First-principles data

Cu on free-standing pristine 1L 1H-WSe₂ under +6% biaxial strain (tensile) was studied in HSE06+rVV10 on r2SCAN+rVV10 geometries (remark: not checked against measurements), where its through-sheet diffusion barrier from where the atom lands equals 0.85 eV.
one Cd atom on free-standing monolayer h-BN with a four-atom hole (one N and its three neighbours) whose 6 rim atoms each carry one H was studied in RPBE on r2SCAN+rVV10 geometries (remark: not checked against measurements), where its through-sheet diffusion barrier from where the atom lands equals 2.50 eV.